DFT results

vacant O site near the boundary between non-crystalline ZrO2 and non-crystalline SiO2, distance to interface 2 = 0.6 Å, in a-ZrO2, nearest neighbors 1 × Si, 2 × Zr / HISS (remark: one site in one model; shallow levels aren't counted; the defect moves or rebonds away from this site; includes a wider rearrangement of the stack; a lower structure may be missing) / equilibrium trap charge state with EF at Ev of a-ZrO2 2 e / thermodynamically stable charge state for EF at the a-ZrO2 CBM -2 e